Calculated properties

We ran HSE06 hybrid DFT on substitutional F on the O site complexed with substitutional Li on the Zn site in indium gallium zinc oxide (P2/m, no. 10) (cation-ordered supercell, global-minimum configuration found per charge state) (remark: the supercell may bias an open shell's anisotropy; not checked against measurements) and found that its formation energy shift per percent of tensile biaxial (001) strain, q = +1, at EF = EV is -14 meV/% and its dE^f/dε under [100] uniaxial tension, charge state +1, EF = EV is -10 meV/%.

When the loss of F⁻ from OsOF₃ on gas-phase electron attachment to leave neutral OsOF₂ is calculated with r²SCAN-D4//ωB97X-D3(BJ) (remark: not checked against measurements), the 0 K thermochemical threshold energy is 0.75 eV.

We ran PBEsol ΔSCF on r²SCAN+rVV10 geometries on a C atom (in C12H33HfN4; bonded to 2 H, N and C; C-N 1.45 Å, C-C 1.53 Å; one of 3 alike) of reacted Hf(NEtMe)4 (turned into C12H33HfN4 (with H from the slab, on O)) on (OH + H)/Si(100)-(2×1) (one pair per dimer, all OH on one side of the row) (0.42 nm⁻² coverage) (remark: its lab check passed, but had no case like this; other products may be lower) and found that its C 1s XPS binding energy referred to the vacuum level of the surface before adsorption and calibrated to a single measured peak is 290.27 eV.

We ran harmonic transition-state theory on rev-vdW-DF2 on splitting of chemisorbed SiH₃Br into adsorbed SiH₂Br and a hydrogen adatom on Si-terminated TaSi₂(101̄2) (remark: this method missed its lab check on barriers; it probably has a faster way to split) and found that its log10 of the forward rate constant in s⁻¹ at 200 °C is 6.8, its log10 of the forward rate constant in s⁻¹ at 300 °C is 7.6, its log10 of the forward rate constant in s⁻¹ at 400 °C is 8.2, its 300 °C reverse rate constant per site at unit coverages, log10(k/s⁻¹) is -0.7 and its log10 of the reactive sticking probability at 300 °C is -4.9.